DFT results

Crystal; Space group; Theory; Result; observed
monoclinic Sr₃O₅; No. 8; r²SCAN; density 4.73 g/cm³; -
orthorhombic CuAsTe; No. 62; r²SCAN; volume 24.7 Å³/atom; -
orthorhombic sodium amide; No. 59; the Bethe-Salpeter equation (on r2SCAN's bands); "binding energy of the lowest singlet exciton by the Bethe-Salpeter equation 0.764 eV; height of the first bright exciton above the lowest singlet 0.000 meV; total oscillator strength of the first bright exciton 1.80 per nm³; best-polarised oscillator strength of the first bright exciton 5.4 per nm³; height of the lowest singlet exciton above the lowest triplet 190.0 meV"; -
Na2PdS2; C2/m; r2SCAN+rVV10; magnetic moment 0.00 μB/atom; -
orthorhombic In₂MgBa₂As₄; No. 21; HSE; formation energy -0.81 eV/atom; -
monoclinic LiSi₆S; No. 12; r2SCAN+rVV10; "density 2.16 g/cm³; energy above competing phases 65 meV/atom; cohesive energy 4.51 eV/atom"; -
B2 AgSc; -; r2SCAN+rVV10; "density 6.45 g/cm³; energy above competing phases -22 meV/atom; cohesive energy 3.95 eV/atom; states at Fermi level 0.67 per eV per atom"; -
2H-MoTe2; P63/mmc; vdW-DF-cx; calculated band gap 0.66 eV; band gap 1.0 eV (indirect, bulk)
monoclinic OsY₂La₂I₄; No. 15; r²SCAN; magnetic moment 0.00 μB/atom; -
orthorhombic Ac₂RaTe₃S₃; No. 59; rev-vdW-DF2; formation energy -1.71 eV/atom; -
tetragonal PtRb₂H₄; No. 139; HSE; calculated least direct gap 3.71 eV; -
monoclinic In₂Ca₃N₄; No. 12; a fit to the RPA's screening (on r2SCAN's bands); inverse range of the screening 1.35 Å⁻¹; -